Computed values

As measured, BeSe (F-43m) has a smallest direct gap of 5.5 eV (zincblende, direct gap at zone centre). Within vdW-DF3-opt2, zinc-blende BeSe in F-43m is found to have a calculated least direct gap of 4.24 eV.
In the lab, HgCl2 (Pnma) shows a band gap of 4.4 eV. Within HSE, orthorhombic HgCl2 in #62 is found to have a calculated least direct gap of 4.46 eV.